Computed values

Mg3Hg4Se7 in R3m, R3m order with 43% unlike pairs / r²SCAN / energy relative to the R3m order with 14% unlike pairs: 2.591 meV/atom
SrCaAgMg in Pm / r²SCAN / volume: 32.7 Å³/atom
C12H12CrO6 in R3, at 0.5 GPa / r²SCAN+D3(BJ) / lowest optical phonon at the zone centre (negative if imaginary): 76.13 cm⁻¹
Pd3IrGe4 in C2/m / MACE-MPA-0 (machine-learned potential) (remark: without LO-TO splitting) / top optical phonon: 216 cm-1
Ca5MgTe5S in Cm / r²SCAN / lattice constant a: 7.662 Å / lattice constant b: 13.15 Å / lattice constant c: 7.646 Å / density: 4.112 g/cm³ / mean distance to the nearest neighbour: 2.952 Å / β of the conventional cell: 110.3 °
Y6MoO12 in R-3 / rMS-RPBEl / hole mass (harmonic mean over directions): 2.208 m_e
BaMg2LaFe in P4/mmm, atomic ordering with Pmmm symmetry / PET-OMat-S (machine-learned potential) / energy relative to the P4/mmm order: 2.103 meV/atom
C2H3N in Cmc2_1, at 3 GPa / r²SCAN+D4 / calculated smallest direct gap: 6.778 eV
Heusler TiCo2Al, uniaxial [001] strain of +2% / LDA+SOC / net moment: 0.09 μB/atom; vs experiment: unstrained TiCo2Al (L2_1 Heusler, Fm-3m): saturation moment per atom 0.185 μB
Li2SiTe3 in P31m / GGA-PBEsol / calculated band gap: 0.00 eV
NaInGa4Se8 in P-42m / PET-OMAD-S (machine-learned potential) / volume: 26.8 Å³/atom
C7H8P4Te in P2_1 / rVV10 / energy of formation: 0.11 eV/atom
Co6Zn2CdSi3 in Cmmm / HISS (remark: doubtful: a missing or small moment may come from starting with too little spin, or none) / density of states within about 0.4 eV of the Fermi level: 0.308 states/eV per atom
fcc Pd / GGA-PBEsol / lattice constant a: 3.873 Å / density: 12.16 g/cm³ / mean distance to the nearest neighbour: 2.739 Å; vs experiment: a = 3.89 Å (fcc, 298 K), density 12.02 g/cm³ (cubic, 293 K)
Lu3IrO6 in R-3 / GGA-PBEsol / calculated band gap: 2.08 eV
NbFeBC in P4/nmm / MACE-MPA-0 (machine-learned potential) (remark: without LO-TO splitting) / top optical phonon: 991 cm-1